We ran r2SCAN+rVV10 on cubic anhydrous magnesium chloride (Pa-3) and found that its magnetic moment per atom is 0.00 μ_B/atom.
We ran r2SCAN+rVV10 on tetragonal ordered Cs$_{0.5}$K$_{0.5}$H (P4/nmm) and found that its magnetic moment per atom is 0.00 μ_B/atom.
When scheelite potassium tetraoxorhenate(VII) is calculated with HSE, the magnetic moment per atom is 0.00 μ_B/atom.
When LiTlWO4 (F-43m) is calculated with r²SCAN, the magnetic moment per atom is 0.00 μ_B/atom.
We ran HSE on trigonal Cs2ThF6 (#162) and found that its magnetic moment per atom is 0.00 μ_B/atom.
We ran r²SCAN on rhombohedral scandium orthoaluminate (R3c) and found that its magnetic moment per atom is 0.00 μ_B/atom.
When orthorhombic TlMnPO4 (#33) is calculated with r2SCAN+U, the magnetic moment per atom is 0.00 μ_B/atom.
When tetragonal Li-La-Co compound LiLa$_2$Co$_6$ (I4$_1$/amd) is calculated with GGA-PBE, the magnetic moment per atom is 0.69 μ_B/atom.
We ran r2SCAN+rVV10 on monoclinic K$_2$Zn$_3$(SeO$_3$)$_4$ (C2/c) and found that its magnetic moment per atom is 0.00 μ_B/atom.
We ran r²SCAN on monoclinic V$_2$O$_2$(CO$_3$) (C2/c) and found that its magnetic moment per atom is 0.50 μ_B/atom.
We ran r2SCAN+rVV10 on rhombohedral lithium zinc indium silicide (Li$_3$ZnInSi$_2$) (R3m) and found that its magnetic moment per atom is 0.00 μ_B/atom.
We ran r²SCAN on monoclinic cobalt technetium oxide (CoTc$_2$O$_8$) (C2/c) and found that its magnetic moment per atom is 0.00 μ_B/atom.
We ran r²SCAN on hexagonal Hf-Ni-Ga compound Hf$_6$NiGa$_2$ (P-62m) and found that its magnetic moment per atom is 0.00 μ_B/atom.
When monoclinic Li$_4$GeO$_3$(O$_2$) (P2$_1$) is calculated with r²SCAN, the magnetic moment per atom is 0.00 μ_B/atom.
We ran r2SCAN+rVV10 on monoclinic potassium tin trichloride (P2$_1$/m) and found that its magnetic moment per atom is 0.00 μ_B/atom.
When Hf4CuBe2 (Cmmm) is calculated with r²SCAN, the magnetic moment per atom is 0.00 μ_B/atom.
We ran r²SCAN on stannite CuZn$_2$GaSe$_4$ and found that its magnetic moment per atom is 0.00 μ_B/atom.
We ran r2SCAN+rVV10 on orthorhombic Na$_4$O(OH)$_2$ (Pbam) and found that its magnetic moment per atom is 0.00 μ_B/atom.
When ilmenite-type NaNbO3 (R-3) is calculated with GGA-PBE, the magnetic moment per atom is 0.00 μ_B/atom.
We ran GGA-PBE on rhombohedral Sc-Ir-In compound Sc$_4$Ir$_5$In (R-3m) and found that its magnetic moment per atom is 0.00 μ_B/atom.
When NaBaNbS4 (I-4) is calculated with r2SCANh, the magnetic moment per atom is 0.00 μ_B/atom.
When triclinic cesium nickel oxide (Cs$_4$NiO$_5$) (P-1) is calculated with r2SCAN+U (remark: the magnetic order is undecided), the magnetic moment per atom is 0.00 μ_B/atom.
When rhombohedral bismuth tin bromide (Bi$_2$Sn$_3$Br$_6$) (R-3m) is calculated with vdW-DF-cx, the magnetic moment per atom is 0.00 μ_B/atom.
When tetragonal Eu$_3$SiO$_5$ (I4/mcm) is calculated with r²SCAN, the magnetic moment per atom is 2.33 μ_B/atom. When Eu3SiO5 (P4/ncc) is measured, the saturation moment per atom is 2.23 μB (0 K).